DFT results

Crystal, System, Method, Remark, Result
excess oxygen atom in a-W50Si20N30, "one supercell, rate-limiting saddle of the lowest-barrier percolating path, Si at 1.67 Å and W at 2.08, 2.09 and 2.58 Å nearby, without ZPE", r2SCAN meta-GGA, not checked against measurements; for H in metallic glasses such barriers are mostly above the measured ones; a learned potential made the glass, energy barrier to permeation per permeating atom measured from gas-phase O2 (S = 1) -0.54 eV; diffusion activation energy E_D 2.78 eV
excess oxygen atom in a-VN, "begun with parallel moments, mean over cells, without zero-point energy", DFT (PBEsol), not checked against measurements; leaves out a cell with no converged saddle; for H in metallic glasses such barriers are mostly above the measured ones; a learned potential made the glass, energy barrier to permeation per permeating atom measured from gas-phase O2 (S = 1) -0.74 eV
excess hydrogen atom in a-W36Si14N50, "averaged over supercells, no ZPE correction", r2SCAN meta-GGA, not checked against measurements; for H in metallic glasses such barriers are mostly above the measured ones; a learned potential made the glass, E_a for permeation from H2(g) per atom 1.23 eV
excess fluorine atom in a-Ir45Ta55, "one structural model, bottleneck (highest saddle) of the easiest percolating pathway, distances to Ta: 2.04, 2.09, 2.26 Å, zero-point energy neglected", r2SCAN meta-GGA, not checked against measurements; for H in metallic glasses such barriers are mostly above the measured ones; a learned potential made the glass, E_a for permeation from F2(g) per atom -0.35 eV; diffusion activation energy E_D 2.71 eV